orthorhombic La₃Ir₄P₄ (space group Immm), Au(Ir) defect (4-fold site), site fraction 1/12; GGA-PBEsol; substitution energy: 1.5 eV
tetragonal La₂Cu₂O₅ (space group P4₂/m), Zr(La) defect, site fraction 1/8; GGA-PBEsol; substitution energy: 0.0 eV